Calculated properties

NiAs-type scandium monotelluride(101̄0), t_film = 3.5 Å / DFT (PBEsol) / surface energy σ 0.78 J m-2
RbZnBr₃ in #194 / RPBE / elastic tensor component C11 25.80 GPa / elastic tensor component C12 10.69 GPa / elastic tensor component C13 6.29 GPa / elastic tensor component C33 37.50 GPa / elastic tensor component C44 -0.39 GPa / highest Gamma-point phonon wavenumber of the calculated cell 176.3 1/cm
CaF2-type cobalt disilicide(111), t_film = 15.4 Å / DFT (PBE) / DOS within ~0.2 eV of EF 0.459 states/eV per atom
chernovite-(Y) (yttrium arsenate), (110) surface, t_film = 7.5 Å / DFT (r2SCAN) / surface energy σ 1.00 J m-2